Simulation summary

According to rev-vdW-DF2, Mo(110) with adsorbed CH2CCCCH has a minimum adsorbate–surface C–Mo distance of 2.16 Å, a longest intra-adsorbate C-H bond length of 1.10 Å and a longest carbon-carbon bond length in the adsorbate of 1.43 Å. According to vdW-DF2, aniline adsorbed on bare β-Mo2N(001) (non-dissociative adsorption, θ = 0.69 nm⁻²) (remark: the surface is metastable, as it has a lower form) has a shortest C-Mo bond length between adsorbate and surface of 2.36 Å.